Computed values

1. As1 Sc4 Te3 [I4/mmm], (100) face, 8.5 Å thick layer: r2SCAN vacuum work function 3.2 eV
2. Al5 Co1 Ni2 Ru2 [P4/mmm]: SevenNet-l3i5 (machine-learned potential) incompressibility 188 GPa
3. Cd3 Mg1 S3 Se1 [P3m1], (112̄0) face, 4.1 Å thick layer: HSE06 electron affinity χ 3.3 eV
4. Ga6 Sr1 [P4/mmm]: r2SCAN-L (remark: doubtful: it includes the strain energy of another functional's geometry) ΔE_f -0.3 eV per atom
5. At1 O1 Tl3 [P6₃/mmc], (112̄0) face, 10.8 Å thick layer: r2SCAN electron affinity χ 3.2 eV
6. Nb2 Rh1 S6, two-dimensional (2D) nanosheet: LDA D(E) averaged from about 0.4 eV below to about 0.4 eV above E_F 0.412 states/eV per atom
7. Au1 Te4 Y5 [I4/m], (001) face, 9.1 Å thick layer: r2SCAN+SOC D(E) averaged from about 0.2 eV below to about 0.2 eV above E_F 0.602 states/eV per atom
8. Al1 Ga2 Ni3 [P3̄m1], (112̄0) face, 8.1 Å thick layer: HSE06 vacuum work function 4.8 eV